| Formula | Space group | Case | Method | Remark | Result |
|---|---|---|---|---|---|
| Hf1 O4 Zr1 | Pc | W–vacancy defect pair (WHf–VZr), polar orthorhombic phase, Hf and Zr in alternate (001) planes, charge -3, spin 1/2, about C1 symmetry, nucleus: Zr with 7 O at 2.04 to 2.25 Å, 3.47 Å from the atom with the most spin | hybrid DFT (HSE06) | not checked against measurements | quadrupole coupling eQVzz/h of ⁹¹Zr 17.2 MHz; field-gradient asymmetry η 0.74 |
| m-ZrO2 | - | Sr substitutional on Zr (SrZr), charge -1, spin 1/2, about C1 symmetry, nucleus: Zr with 7 O at 2.03 to 2.32 Å, 3.92 Å from the atom with the most spin | PBEsol on HSE06 geometries | this charge is never the stable one; the sign means little, as η is near 1 | quadrupole coupling eQVzz/h of ⁹¹Zr -21.5 MHz |